1. Pb4GeTe5 (I4): DFT (PBEsol) softest optical mode frequency at q = 0 (negative if unstable) 31.00 cm-1
2. Sc3RhNi2 (P4/mmm): DFT (PBEsol) softest optical mode frequency at q = 0 (negative if unstable) 94.97 cm-1
3. BaAgGaGe2 (I-4m2): PET-MAD-S 1.6 (machine-learned potential) softest optical mode frequency at q = 0 (negative if unstable) 26.48 cm-1
4. cesium thallium zinc antimonide (CsTlZn₂Sb₂) (P3̄m1, no. 164): DFT (PBEsol) softest optical mode frequency at q = 0 (negative if unstable) 37.34 cm-1
5. AcGaF6 (R-3m): DFT (PBEsol) softest optical mode frequency at q = 0 (negative if unstable) -50.95 cm-1
6. TiVO4 (C2221): SevenNet-0 (machine-learned potential) softest optical mode frequency at q = 0 (negative if unstable) -76.63 cm-1
7. FrHPo (Amm2, no. 38): DFT (PBEsol) softest optical mode frequency at q = 0 (negative if unstable) 34.58 cm-1
8. scandium rhodium copper silicide (ScRhCuSi₂) (I4̄m2, no. 119): PET-OMAD-S (machine-learned potential) softest optical mode frequency at q = 0 (negative if unstable) 133.4 cm-1
9. Ni-Ag-Al compound NiAg₂Al₅ (R3m, no. 160): DFT (PBEsol) softest optical mode frequency at q = 0 (negative if unstable) 43.29 cm-1
10. lanthanum iron silicide (LaFe₂Si) (R3̄m, no. 166): PET-OMat-S (machine-learned potential) softest optical mode frequency at q = 0 (negative if unstable) 79.96 cm-1
11. hafnium nickel selenide (Hf₆NiSe₂) (P6̄2m, no. 189): PET-OMat-S (machine-learned potential) softest optical mode frequency at q = 0 (negative if unstable) 69.22 cm-1
12. SnSe5 (C2/m): MACE-MPA-0+D3(BJ) (machine-learned potential) softest optical mode frequency at q = 0 (negative if unstable) 63.52 cm-1
13. Ti-Mo compound TiMo₂ (I4/mmm, no. 139): DFT (PBEsol) softest optical mode frequency at q = 0 (negative if unstable) 225.1 cm-1
14. titanium indium nitride (Ti₆In₂N) (Fm3̄m, no. 225): DFT (PBEsol) softest optical mode frequency at q = 0 (negative if unstable) 76.89 cm-1
15. strontium palladium gold arsenide (SrPdAuAs₂) (P4/nmm, no. 129): DFT (PBEsol) softest optical mode frequency at q = 0 (negative if unstable) 28.40 cm-1
16. iron indium selenide (FeIn₂Se₄) (I4̄2m, no. 121): DFT (PBEsol) softest optical mode frequency at q = 0 (negative if unstable) 56.10 cm-1
17. Ti-Ni compound Ti₁₃Ni₂ (P1̄, no. 2): DFT (PBEsol) softest optical mode frequency at q = 0 (negative if unstable) 75.93 cm-1
18. Sr-Pd-Ag compound Sr₂Pd₂Ag (P4/mbm, no. 127): SevenNet-l3i5 (machine-learned potential) softest optical mode frequency at q = 0 (negative if unstable) 38.57 cm-1
19. Ca-Y-Ga compound Ca₂YGa₆ (P6/mmm, no. 191): DFT (PBEsol) softest optical mode frequency at q = 0 (negative if unstable) 39.30 cm-1
20. Zr-Ti-Fe compound ZrTi₄Fe₅ (P4/mmm, no. 123): DFT (PBEsol) softest optical mode frequency at q = 0 (negative if unstable) 65.98 cm-1
21. yttrium scandium nitride (YScN₂) (I4₁/amd, no. 141): PET-OMAD-S+D3(BJ) (machine-learned potential) softest optical mode frequency at q = 0 (negative if unstable) 144.8 cm-1
22. Ca-Pt-Ga compound CaPt₂Ga₂ (I4/mmm, no. 139): DFT (PBEsol) softest optical mode frequency at q = 0 (negative if unstable) 88.66 cm-1
23. AsBa₂HgSb (P2₁/m, no. 11): DFT (PBEsol) softest optical mode frequency at q = 0 (negative if unstable) 29.45 cm-1
24. Hf-Zr-Au-Ag compound HfZrAuAg (P4mm, no. 99): DFT (PBEsol) softest optical mode frequency at q = 0 (negative if unstable) 112.7 cm-1